r2SCAN+rVV10 predicts that the reaction 1/2 Cl2(g) → Cl(surface) on monolayer MoS2 with 2.9 × 10¹⁴ cm⁻² of adsorbed chlorine (1.40 nm^2 surface supercell) (remark: not checked against measurements; a rebuilt layer, which a real surface needn't reach; this coverage is unstable against its neighbours, or a lower structure was missed) has a mean energy change of the reaction on going from zero to this coverage of 0.44 eV.
r2SCAN+rVV10 predicts that the reaction 1/2 H2(g) → H(surface) on initially clean Si(100)-p(2×2) with buckled dimers after adsorption of 5.1 H atoms per nm² (1.18 nm^2 surface supercell) (remark: this method missed its lab check on metals) has a mean energy change of the reaction on going from zero to this coverage of -1.07 eV and a mean energy of reaction for raising the coverage from 3.4 per nm² to this value of -1.08 eV.
r2SCAN+rVV10 gives the reaction OH(surface) + 1/2 F2(g) → F(surface) + 1/2 O2(g) + 1/2 H2(g) on rearranged form of hydroxylated hexagonal La2O3(0001), with OH, after replacing 2.5 OH per nm² by F (1.20 nm² cell) (remark: not checked against measurements) a mean energy change of the reaction on going from zero to this coverage of -1.25 eV.
RPBE//r2SCAN+rVV10 gives the reaction O(surface) + Br2(g) → 2 Br(surface) + 1/2 O2(g) on rearranged, initially bare β-Ga2O3(010) with 5.1 O/nm² each replaced by 2 Br (1.37 nm^2 surface supercell) (remark: not checked against measurements; a rebuilt layer, which a real surface needn't reach) a mean energy change of the reaction on going from zero to this coverage of 0.20 eV.
rev-vdW-DF2//r2SCAN+rVV10 predicts that the reaction O(surface) + H2S(g) → S(surface) + H2O(g) on initially bare wurtzite ZnO(10-10) after replacing 8.9 O per nm² with S (1.34 nm^2 surface supercell) (remark: not checked against measurements; a rebuilt layer, which a real surface needn't reach) has a mean energy change of the reaction on going from zero to this coverage of -0.87 eV and a mean energy of reaction for raising the coverage from 6.0 per nm² to this value of -0.79 eV.
r2SCAN+rVV10 gives the reaction O(surface) + 2 HCl(g) → 2 Cl(surface) + H2O(g) on initially bare rutile SnO2(110), after replacing 4.7 O per nm² by 2 Cl each (1.29 nm² cell) (remark: not checked against measurements; sensitive to the slab's thickness) a mean energy change of the reaction on going from zero to this coverage of -1.77 eV and a mean energy of reaction for raising the coverage from 3.1 per nm² to this value of -1.14 eV.
HSE06//r2SCAN+rVV10 predicts that the reaction OH(surface) + HF(g) → F(surface) + H2O(g) on hydroxylated monoclinic HfO2(-111), with 2.3 terminal OH and 2.3 bridging OH per nm², after replacing 3.1 OH per nm² by F (1.31 nm² cell) (remark: not checked against measurements) has a mean energy change of the reaction on going from zero to this coverage of -0.50 eV and a mean energy of reaction for raising the coverage from 1.5 per nm² to this value of -0.42 eV.
r2SCAN+rVV10 gives the reaction H2O(g) → O(surface) + H2(g) on Si0.5Ge0.5(100)-(2×1), with one Cl on each dimer atom, after adsorbing 3.3 O per nm² (1.23 nm² cell) (remark: this method missed its lab check on metals; a rebuilt layer, which a real surface needn't reach; one random arrangement of the alloy) a mean energy change of the reaction on going from zero to this coverage of -1.37 eV.
HSE06//r2SCAN+rVV10 predicts that the reaction OH(surface) + 1/2 Cl2(g) → Cl(surface) + 1/2 O2(g) + 1/2 H2(g) on rearranged model of amorphous Al2O3 with OH termination in which chlorine replaces 3.6 OH groups per square nanometer (1.11 nm^2 surface supercell) (remark: not checked against measurements; a rebuilt layer, which a real surface needn't reach; one patch of a glass that a learned potential made) has a mean energy change of the reaction on going from zero to this coverage of 1.45 eV.
RPBE//r2SCAN+rVV10 gives the reaction I(g) → I(surface) on I-covered NiAl(110) at a coverage of 1.1 I atoms/nm², starting from the clean surface (0.92 nm^2 surface supercell) (remark: r2SCAN+rVV10 missed its lab check) a mean energy change of the reaction on going from zero to this coverage of -2.08 eV.
r2SCAN+rVV10 gives the reaction HCl(g) → HCl(surface, split or whole) on HCl-adsorbed β-Si3N4(10-10) (6.8 molecules/nm², initially bare) (1.32 nm^2 surface supercell) (remark: not checked against measurements; a rebuilt layer, which a real surface needn't reach) a mean energy change of the reaction on going from zero to this coverage of -2.79 eV and a mean energy of reaction for raising the coverage from 4.5 per nm² to this value of -0.65 eV.
RPBE//r2SCAN+rVV10 predicts that the reaction H2O(g) → O(surface) + H2(g) on O/Al(111) with 3.6 O atoms nm⁻² adsorbed on the originally clean surface (0.83 nm^2 surface supercell) (remark: r2SCAN+rVV10 missed its lab check) has a mean energy change of the reaction on going from zero to this coverage of -1.67 eV.
rev-vdW-DF2//r2SCAN+rVV10 gives the reaction HF(g) → HF(surface, split or whole) on HF-treated bixbyite Y2O3(111) (bare before treatment, 6.2 HF/nm² adsorbed) (1.94 nm^2 surface supercell) (remark: not checked against measurements; a rebuilt layer, which a real surface needn't reach) a mean energy change of the reaction on going from zero to this coverage of -2.15 eV and a mean energy of reaction for raising the coverage from 4.6 per nm² to this value of -1.66 eV.
r2SCAN+rVV10 predicts that the reaction 1/2 F2(g) → F(surface) on F-covered GaN(10-10) at a coverage of 18.3 F atoms/nm², starting from the clean surface (0.99 nm^2 surface supercell) (remark: not checked against measurements; a rebuilt layer, which a real surface needn't reach) has a mean energy change of the reaction on going from zero to this coverage of -3.33 eV and a mean energy of reaction for raising the coverage from 12.2 per nm² to this value of -3.44 eV.
r2SCAN+rVV10 predicts that the reaction N(surface) + 3 HCl(g) → 3 Cl(surface) + NH3(g) on initially bare TiN(111), ending in Ti, after replacing 6.5 N per nm² by 3 Cl each (0.93 nm^2 surface supercell) (remark: not checked against measurements; a rebuilt layer, which a real surface needn't reach; r2SCAN+rVV10's magnetism here may be an artefact; the slab may be too thin) has a mean energy change of the reaction on going from zero to this coverage of -2.86 eV and a mean energy of reaction for raising the coverage from 3.2 per nm² to this value of 0.13 eV.
HSE06//r2SCAN+rVV10 gives the reaction OH(surface) + 1/2 Cl2(g) → Cl(surface) + 1/2 O2(g) + 1/2 H2(g) on hydroxyl-terminated anatase-phase TiO2(001) carrying 4.7 singly coordinated OH groups per nm², after 4.7 OH groups per nm² were each replaced by one Cl (1.28 nm^2 surface supercell) (remark: not checked against measurements) a mean energy change of the reaction on going from zero to this coverage of 1.71 eV.
r2SCAN+rVV10 gives the reaction S(g) → S(surface) on S/Mo(110) with 10.7 S atoms nm⁻² adsorbed on the originally clean surface (0.84 nm^2 surface supercell) (remark: this method missed its lab check) a mean energy change of the reaction on going from zero to this coverage of -5.65 eV.
rev-vdW-DF2//r2SCAN+rVV10 predicts that the reaction 1/2 O2(g) → O(surface) on O/Pt(111) with 30.0 O atoms nm⁻² adsorbed on the originally clean surface (0.80 nm^2 surface supercell) (remark: r2SCAN+rVV10 missed its lab check; a rebuilt layer, which a real surface needn't reach; r2SCAN+rVV10's magnetism here may be an artefact) has a mean energy change of the reaction on going from zero to this coverage of -0.86 eV and a mean energy of reaction for raising the coverage from 22.5 per nm² to this value of -1.01 eV.
rev-vdW-DF2//r2SCAN+rVV10 predicts that the reaction NH2(surface) + HF(g) → F(surface) + NH3(g) on AlN(0001), with NH2 on three in four of the top Al atoms and NH3 on the rest, after replacing 3.0 NH2 per nm² by F (1.00 nm² cell) (remark: not checked against measurements; the polar slab has an unscreened field) has a mean energy change of the reaction on going from zero to this coverage of -1.57 eV and a mean energy of reaction for raising the coverage from 1.0 per nm² to this value of -1.53 eV.
RPBE//r2SCAN+rVV10 gives the reaction HF(g) → F(surface) + 1/2 H2(g) on F/Cu(111) with 6.1 F atoms nm⁻² adsorbed on the originally clean surface (0.66 nm^2 surface supercell) (remark: r2SCAN+rVV10 missed its lab check) a mean energy change of the reaction on going from zero to this coverage of 0.26 eV.
HSE06//r2SCAN+rVV10 predicts that the reaction OH(surface) + HF(g) → F(surface) + H2O(g) on rearranged model of amorphous SiO2 with OH termination in which fluorine replaces 4.1 OH groups per square nanometer (1.45 nm^2 surface supercell) (remark: not checked against measurements; a rebuilt layer, which a real surface needn't reach; one patch of a glass that a learned potential made) has a mean energy change of the reaction on going from zero to this coverage of -0.34 eV and a mean energy of reaction for raising the coverage from 2.8 per nm² to this value of -0.28 eV.
r2SCAN+rVV10 gives the reaction 1/2 H2(g) → H(surface) on initially clean Ge(100)-p(2×2) with buckled dimers after adsorption of 12.5 H atoms per nm² (1.28 nm^2 surface supercell) (remark: this method missed its lab check on metals; a rebuilt layer, which a real surface needn't reach) a mean energy change of the reaction on going from zero to this coverage of -0.29 eV and a mean energy of reaction for raising the coverage from 9.4 per nm² to this value of 0.15 eV.
r2SCAN+rVV10 gives the reaction O(g) → O(surface) on O/W(110) with 21.2 O atoms nm⁻² adsorbed on the originally clean surface (0.85 nm^2 surface supercell) (remark: this method missed its lab check; a rebuilt layer, which a real surface needn't reach; this coverage is unstable against its neighbours, or a lower structure was missed) a mean energy change of the reaction on going from zero to this coverage of -6.48 eV.
rev-vdW-DF2//r2SCAN+rVV10 gives the reaction HF(g) → HF(surface, split or whole) on 0.8 HF/nm² adsorbed on hydroxylated monoclinic ZrO2(-111) with an initial bridging-OH coverage of 4.5 nm⁻² (1.33 nm^2 surface supercell) (remark: not checked against measurements; a rebuilt layer, which a real surface needn't reach) a mean energy change of the reaction on going from zero to this coverage of -1.64 eV.
rev-vdW-DF2//r2SCAN+rVV10 predicts that the reaction O(surface) + 2 HF(g) → 2 F(surface) + H2O(g) on fluorinated bixbyite In2O3(111) with a bridging F density of 3.4 nm⁻², after 2-for-1 replacement of 2.3 O nm⁻² by F (1.78 nm^2 surface supercell) (remark: not checked against measurements; a rebuilt layer, which a real surface needn't reach) has a mean energy change of the reaction on going from zero to this coverage of -1.19 eV and a mean energy of reaction for raising the coverage from 1.7 per nm² to this value of -1.17 eV.
HSE06//r2SCAN+rVV10 gives the reaction HF(g) → F(surface) + 1/2 H2(g) on diamond(100) slab with F surface coverage of 23.7 atoms per square nanometre, built from the bare (2×1) surface with symmetric dimers (1.01 nm^2 surface supercell) (remark: r2SCAN+rVV10 missed its lab check on metals; a rebuilt layer, which a real surface needn't reach; r2SCAN+rVV10's magnetism here may be an artefact) a mean energy change of the reaction on going from zero to this coverage of -0.12 eV.
rev-vdW-DF2//r2SCAN+rVV10 gives the reaction H(g) → H(surface) on initially bare Pd(111), after adsorbing 1.3 H per nm² (0.79 nm² cell) (remark: r2SCAN+rVV10 missed its lab check; its electronic state is in doubt; r2SCAN+rVV10's magnetism here may be an artefact) a mean energy change of the reaction on going from zero to this coverage of -2.96 eV.
rev-vdW-DF2//r2SCAN+rVV10 gives the reaction H2O(g) → O(surface) + H2(g) on 4H-SiC(0001), with one H on each top Si atom, after adsorbing 12.2 O per nm² (0.98 nm² cell) (remark: r2SCAN+rVV10 missed its lab check on metals; a rebuilt layer, which a real surface needn't reach; on the hexagonally stacked one of this polytype's two terraces) a mean energy change of the reaction on going from zero to this coverage of -1.81 eV.